First-principles data

[r2SCAN] BaMg(SeO4)2 in R-3: nearest neighbours (Se–O) = 1.64 Å, nearest neighbours (Mg–O) = 2.09 Å, nearest neighbours (Ba–O) = 2.94 Å
[r²SCAN+rVV10] C14H18N2O5Zn in C2/c: nearest neighbours (H–O) = 0.99 Å, nearest neighbours (H–C) = 1.08 Å, nearest neighbours (C–O) = 1.25 Å, nearest neighbours (C–C) = 1.39 Å, nearest neighbours (N–C) = 1.48 Å, nearest neighbours (Zn–O) = 2.02 Å